Calculations on a ZrZn₂/4H-SiC(0001̄) Schottky contact with r2SCAN meta-GGA yield a specific interfacial energy of 0.86 J/m².
With a dielectric-dependent hybrid + SOC, we obtain for the β-Al₀.₇₅In₀.₂₅GaO₃–β-AlGaO₃ heterointerface grown on β-Ga₂O₃(2̄01) (remark: this method failed a lab check: barrier for holes) a valence band discontinuity ΔEv (positive if higher in the first layer) of 0.238 eV.
With HSE06 + SOC, we obtain for the Ge–In₀.₂₅Al₀.₇₅As₀.₂₅P₀.₇₅ heterointerface grown on Ge(110) (remark: this method failed a lab check: barrier for electrons) a conduction band discontinuity ΔEc (positive if higher in the second layer) of -0.018 eV.
Calculations on Ag(001) on Hf-ended SrHfO3(010) (orthorhombic perovskite structure) with r2SCAN+rVV10 (remark: this method failed a lab check: a work of adhesion's change between two substrates) yield an interfacial work of separation of 1.00 J/m², a work of adhesion (lesser of the work of separation and twice the metal surface energy) of 1.00 J/m² and a Young–Dupré contact angle of 103 °.
With r2SCAN+rVV10, we obtain for I4/mmm In(101) on Im-3m W(111) an interfacial work of separation of 3.15 J/m², a shortest interfacial contact distance of 2.83 Å and a contact potential across the interface of -0.31 eV.
With r2SCAN+rVV10 with HSE06 band edges, we obtain for Pm-3m LaMg(111) on P63/mmc WS2(0001) (remark: this method failed a lab check: a barrier's change between two metals on one substrate) a Schottky barrier height for electrons of 0.42 eV and a Schottky barrier height for holes of 1.08 eV.
Calculations on Pm-3m TiIr3(100) on F-43m TiPtSn(100) with r2SCAN+rVV10 yield a shortest interfacial contact distance of 2.61 Å and an interface dipole (ID) of 0.58 eV.
Calculations on the In₀.₆₈₇₅Ga₀.₃₁₂₅P–In₀.₁₂₅Ga₀.₈₇₅P heterointerface grown on GaAs₀.₅P₀.₅(001) with HSE06 + SOC yield a conduction band discontinuity ΔEc (positive if higher in the second layer) of 0.218 eV, a valence band discontinuity ΔEv (positive if higher in the first layer) of 0.135 eV, a computed Eg(first layer) of 1.711 eV and a computed Eg(second layer) of 2.063 eV.